Calculated properties

We ran DFT (r2SCAN) on Gd3BiO7 in Cmcm, No. 63 and found that its splitting between the top valence band and the next same-spin band is 0.03 eV. When Fr2Rh3Se4 in Fmmm is calculated with r2SCAN+rVV10, the splitting between the top valence band and the next same-spin band is 0.01 eV. When NaO2 in Pnnm, No. 58 is calculated with DFT (r2SCAN), the splitting between the top valence band and the next same-spin band is 0.00 eV. We ran DFT (r2SCAN) on Y6IrO12 in R-3, No. 148 and found that its splitting between the top valence band and the next same-spin band is 0.03 eV.